crystal; symmetry; functional; remark; result
BeNiTmSi; Cmcm, no. 63; DFT (PBE); -; formation energy per atom -0.55 eV/atom
Co2MnTaAs2; Pmn21, no. 31; DFT (PBE); -; formation energy per atom -0.31 eV/atom
NaRbO; P4/nmm, no. 129; hybrid DFT (HSE06); -; net spin moment 0.00 μB per atom
Pt11CuO16; I-42m, no. 121; DFT (r2SCAN); the magnetic order is undecided; net spin moment 0.01 μB per atom